Simulation summary

r²SCAN+rVV10 gives Be2MgCl6 in P21/c a static dielectric constant κ of 4.9.

DFT-r2SCAN gives In2Nb2TiLi in P4/mmm a volume of 18.7 Å³ per atom.